{"formula": "bare Mo(110) slab", "case": "one impact of a neutral 25 eV Ar atom, θi = 0° from the normal, aim point 0.1 Å off the topmost Mo, impact parameter b = 0.10 Å (top Mo) and 1.47 Å (Mo, 2.1 Å deep), T_slab = 0 K", "xc": "r2SCAN molecular dynamics", "remark": "one trajectory, not a mean", "maximum depth d_max of Ar below the topmost host atom (negative above it) [Å]": -1.40, "projectile–Mo d_min over the whole run [Å]": 1.52, "max. recoil energy (target Mo atoms) [eV]": 15.97}
{"formula": "amorphous SiO2 with 4.1 nm⁻² Si-CH3", "case": "one impact of a neutral 25 eV Ar atom, normal incidence, impact parameter 1.54 Å to O (3.2 Å below the top) and 1.40 Å to another O (5.8 Å below the top), slab at 0 K", "xc": "r2SCAN molecular dynamics", "remark": "one trajectory, not a mean; a learned potential made the glass", "maximum depth d_max of Ar below the topmost host atom (negative above it) [Å]": 4.80, "projectile–C d_min over the whole run [Å]": 3.19, "projectile–H d_min over the whole run [Å]": 2.20, "projectile–O d_min over the whole run [Å]": 1.88, "projectile–Si d_min over the whole run [Å]": 1.68}
{"formula": "TiN(111), with a full layer of O in the places of the next N", "case": "one impact of a neutral 25 eV Ar atom, θi = 0°, b = 0.46 Å from O at +0.9 Å and 1.34 Å from Ti at 0 Å relative to the top, T_slab = 0 K", "xc": "r2SCAN molecular dynamics", "remark": "one trajectory, not a mean", "maximum depth d_max of Ar below the topmost host atom (negative above it) [Å]": -1.32, "projectile–N d_min over the whole run [Å]": 2.94, "projectile–O d_min over the whole run [Å]": 1.58, "projectile–Ti d_min over the whole run [Å]": 1.99, "max. recoil energy (target Ti atoms) [eV]": 3.20, "max. recoil energy (target N atoms) [eV]": 2.29}
{"formula": "bare amorphous InGaZnO4", "case": "one impact of a neutral 25 eV Ar atom, 0 K slab, normal-incidence trajectory whose line lies 0.86 Å from O 2.0 Å under the top and 1.02 Å from Zn 2.0 Å under the top", "xc": "r2SCAN molecular dynamics", "remark": "one trajectory, not a mean; a learned potential made the glass", "maximum depth d_max of Ar below the topmost host atom (negative above it) [Å]": 1.12, "projectile–Ga d_min over the whole run [Å]": 2.60, "projectile–In d_min over the whole run [Å]": 3.22, "projectile–O d_min over the whole run [Å]": 1.73, "projectile–Zn d_min over the whole run [Å]": 1.55, "max. recoil energy (target O atoms) [eV]": 4.19}
{"formula": "initially bare W(110), after adding 14.2 F per nm²", "case": "one impact of a neutral 15 eV Ar atom, incident along the normal, aimed at a point 0.1 Å from the highest atom, which is F, on a line that passes 0.08 Å from F 1.6 Å above the top and 1.37 Å from W at the top, slab at 0 K", "xc": "r2SCAN molecular dynamics", "remark": "one trajectory, not a mean", "maximum depth d_max of Ar below the topmost host atom (negative above it) [Å]": -2.60, "projectile–F d_min over the whole run [Å]": 1.67, "projectile–W d_min over the whole run [Å]": 3.02, "max. recoil energy (target W atoms) [eV]": 3.60, "max. recoil energy (target F atoms) [eV]": 4.63}
{"formula": "bare MgO(100)", "case": "one impact of a neutral 25 eV Ar atom, incident along the normal, on a line that passes 0.62 Å from O at the top and 1.48 Å from Mg at the top, slab at 0 K", "xc": "r2SCAN molecular dynamics", "remark": "one trajectory, not a mean", "maximum depth d_max of Ar below the topmost host atom (negative above it) [Å]": -0.29, "projectile–Mg d_min over the whole run [Å]": 1.79, "projectile–O d_min over the whole run [Å]": 1.69}